First-principles data

tetragonal Al2PAs (#122) by DFT-HSE06 => computed band gap 2.17 eV